Calculated properties

compound, symmetry, case, method, result
Sr4Ti4O11, #25, -, DFT (PBEsol), N(E) within ~0.4 eV of EF 0.285 states/eV per atom; spin polarization around the Fermi energy 7.47 %; max. atomic spin moment ms 0.174 μB
SrCuTeO6, P312, "neutral Li interstitial, 27-atom cell", r2SCAN meta-GGA, N(E) within ~0.4 eV of EF 0.198 states/eV per atom; spin polarization around the Fermi energy 96.66 %; net magnetic moment of the simulation cell (spin only) 4 μB; max. atomic spin moment ms 0.691 μB
BaAu2AlSn, #129, "neutral Al-site vacancy (V_Al), 30-atom simulation cell", HSE06 hybrid DFT, N(E) within ~0.4 eV of EF 0.324 states/eV per atom
Sc6Al2CO, #225, "substitutional Zn on the Al site (Zn_Al), 1/8 substitution", SG4, N(E) within ~0.4 eV of EF 0.437 states/eV per atom